{"compound": "Cu3 Fr1 O2", "space_group": "P-3m1", "method": "r2SCAN", "hole mass (in the ab plane) [m_e]": 0.81, "hole mass (along c) [m_e]": 17}